With SCAN+rVV10, we obtain for K4InBr5 [No. 87] a calculated electronic band gap of 3.37 eV.